Calculated properties

| compound | theory | remark | result |
|---|---|---|---|
| oxygen on a monolayer of Pd on Pt(111), after 1 L of O2 at 450 K | kinetic Monte Carlo on the mean of r²SCAN and BEEF-vdW | a saddle wasn't confirmed | oxygen coverage 0.00 ML |
| O/Co(1 ML)/Ni(111) (ε = -2%) | BEEF-vdW (Quantum ESPRESSO, free layers: 2, k points: 12, layers: 4) | - | O adsorption energy from 1/2 to 1 ML -0.63 eV |